Simulation summary

Q: What does r2SCAN give for SnGe₂O₆ [P4₂/mnm, no. 136]?
A: The electronic permittivity by r2SCAN is 4.09.

Q: What does r2SCAN give for Ru₄AlSi₃ [P4/mmm, no. 123]?
A: The formation energy is -0.73 eV per atom.

Q: What does HSE06 give for KLaSe2 [R-3m]?
A: The theoretical least direct gap is 3.41 eV and the theoretical band gap with spin-orbit coupling is 2.85 eV.

Q: What does r2SCAN give for Na₇CN₂ [P3̄m1, no. 164]?
A: The net magnetic moment is 0.00 μB per atom.

Task: estimate the r2SCAN result for nickel sulphide [Fm3̄m, no. 225].
Answer: largest atomic moment 1.23 μB, magnetisation 0.00 T and lead of parallel spins over the best other order -268 meV per magnetic atom
Experiment gives NiS (NiAs type, P63/mmc) an ordered moment of 1.66 μB (for Ni, 4.2 K, neutron diffraction).

Task: estimate the r2SCAN result for YSc₂Zr₂N₅ [C2/m, no. 12].
Answer: formation energy -2.05 eV per atom

Q: What does r²SCAN+rVV10, from the optical spectrum give for Mg₃Zr₄N₇ [I4/mmm, no. 139]?
A: The plasma energy of the free electrons is 3.75 eV.

Task: estimate the DD-r²SCANH with spin-orbit coupling result for LiBTe₂ [I4̄2d, no. 122].
Answer: theoretical band gap 2.08 eV